First-principles data

When the reaction Si3H8(g) → Si2H5* + SiH3* (dissociative adsorption; the two halves go to facing atoms of two dimer rows) at whichever two nearby dimer atoms give the lowest path (bare Ge and bare Ge) on clean Ge(001)-2×1 (2.56 nm² cell) is calculated with transition-state theory on HSE06-D3(BJ)//r²SCAN+rVV10 (remark: r2SCAN+rVV10 missed its lab check on barriers), the log10 of the rate of crossing the barrier in s⁻¹ (from the gas at 1 Torr, per free site, 300 °C) is 2.1, the log10 of the rate of crossing the barrier in s⁻¹ (from the gas at 1 Torr, per free site, 400 °C) is 1.8, the log10 of the rate of crossing the barrier in s⁻¹ (from the gas at 1 Torr, per free site, 500 °C) is 1.6, the log10 of the rate constant of crossing the barrier in s⁻¹ (from the adsorbed state, 300 °C) is 6.3, the log10 of the rate constant of crossing the barrier in s⁻¹ (from the adsorbed state, 400 °C) is 7.2 and the log10 of the rate constant of crossing the barrier in s⁻¹ (from the adsorbed state, 500 °C) is 7.8.